We ran PBE on V4Ru3Cu9 (P-6m2) and found that its energy of formation is 0.07 eV per atom.

We ran r2SCAN on monoclinic Ge₂ScSbTe₅ (No. 8) and found that its energy of formation is -0.41 eV per atom.

We ran PBE+U on monoclinic Cs₂NaVO₄ (No. 11) and found that its energy of formation is -2.31 eV per atom.

When Sr2CoTeO6 (P21/c) is calculated with PBE+U, the energy of formation is -2.34 eV per atom.

When monoclinic In₅GaP₂As₄ (No. 8) is calculated with PET-OMAD-S+D3(BJ) (machine-learned potential), the energy of formation is -0.14 eV per atom.

We ran LDA on tetragonal Ca₂TiRuO₆ (No. 123) and found that its energy of formation is -2.79 eV per atom.

When orthorhombic W₂MoReS₈ (No. 25) is calculated with LDA (remark: doubtful: it includes the strain energy of another functional's geometry), the energy of formation is -0.91 eV per atom.

We ran PET-OMAD-S (machine-learned potential) on tetragonal AgZnH₂ (No. 123) and found that its energy of formation is 0.47 eV per atom.

When Ca3Co3Cu5Sn4 (Cc) is calculated with PBE, the energy of formation is -0.20 eV per atom.

We ran LDA on PbZrO3 (P4mm) and found that its energy of formation is -2.88 eV per atom.

We ran PBEsol on tetragonal Na₂InAlCl₆ (No. 123) and found that its energy of formation is -1.24 eV per atom.

When CaZnSi₂O₆ clinopyroxene is calculated with PBEsol, the energy of formation is -2.72 eV per atom.

When VW (I41/amd) is calculated with PBE (remark: doubtful: it includes the strain energy of another functional's geometry), the energy of formation is -0.05 eV per atom.

When hexagonal Fe₁₁Ni (No. 187) is calculated with PET-OMat-S (machine-learned potential), the energy of formation is 0.06 eV per atom.

When tetragonal TiNbAl₂ (No. 123) is calculated with BLYP, the energy of formation is -0.36 eV per atom.

When monoclinic PdNi₃Ge₂Si₂ (No. 6) is calculated with PBE, the energy of formation is -0.39 eV per atom.